Simulation summary

## La-Pd-Au compound La4Pd5Au2 (P2/m, monoclinic)
DFT-r2SCAN results
optical absorption per unit volume of a small spherical particle in water between 400 and 700 nm: 15 μm²/μm³
optical absorption per unit volume of a small spherical particle in water between 700 and 1350 nm: 7.8 μm²/μm³

## Zr-Ni-Ru-Ga compound Zr3NiRu2Ga3 (P-62m, hexagonal)
DFT-r2SCAN results
optical absorption per unit volume of a small spherical particle in water between 400 and 700 nm: 11 μm²/μm³
optical absorption per unit volume of a small spherical particle in water between 700 and 1350 nm: 4.1 μm²/μm³